{"compound": "L21 YbAu2In", "system": "under biaxial strain of +1.5% in the (111) plane", "method": "PBEsol", "strain energy [meV/atom]": 4.016, "average in-plane stress (tensile positive) [GPa]": 2.171}
{"compound": "Ga3PAs2", "space_group": "No. 156", "system": "biaxially strained by +1.5% in the (0001) plane, cell otherwise fixed", "method": "SevenNet-0 (machine-learned potential)", "strain energy [meV/atom]": 4.598, "average in-plane stress (tensile positive) [GPa]": 2.093}
{"compound": "CdMnPI", "space_group": "No. 8", "system": "under biaxial strain of -2% in the (001) plane", "method": "PBEsol", "remark": "doubtful", "strain energy [meV/atom]": 3.283}
{"compound": "Ca3Zn6As3BiP2", "space_group": "No. 157", "system": "uniaxial strain ε = +0.8% along [11-20]", "method": "PET-OMAD-S+D3(BJ) (machine-learned potential)", "strain energy [meV/atom]": 0.424, "uniaxial stress σ (positive in tension) [GPa]": 0.862}
{"compound": "Al8As7Sb", "space_group": "No. 6", "system": "uniaxial strain ε = -1.2% along [010]", "method": "MACE-MPA-0 (machine-learned potential)", "strain energy [meV/atom]": 1.004, "uniaxial stress σ (positive in tension) [GPa]": -1.094}
{"compound": "HfZrS3Se", "space_group": "No. 156", "system": "uniaxial strain ε = +2% along [0001]", "method": "MACE-MPA-0+D3(BJ) (machine-learned potential)", "strain energy [meV/atom]": 1.070, "uniaxial stress σ (positive in tension) [GPa]": 0.709}
{"compound": "Y3Ni13B2", "space_group": "No. 191", "system": "under biaxial strain of +1% in the (0001) plane", "method": "CHGNet 0.3.0 (machine-learned potential)", "strain energy [meV/atom]": 1.426, "average in-plane stress (tensile positive) [GPa]": 1.698}
{"compound": "Pb2ZrTiO6", "space_group": "No. 38", "system": "under biaxial strain of +4.5% in the (001) plane", "method": "PBEsol", "strain energy [meV/atom]": 43.29, "average in-plane stress (tensile positive) [GPa]": 10.99}